[rVV10] SnZnSe2 (#59) (remark: without LO-TO splitting): highest phonon wavenumber at q = 0 (without LO–TO splitting) = 220 1/cm
[r2SCAN] Ca4Ag3AuP4 (Imm2): density ρ = 5.347 g/cm3, average nearest-neighbor distance = 2.700 angstrom, a = 4.308 angstrom, length of lattice vector b = 15.56 angstrom, c-axis length = 7.454 angstrom, mean separation ⟨d⟩ between gold and its 3 closest neighbors = 2.481 angstrom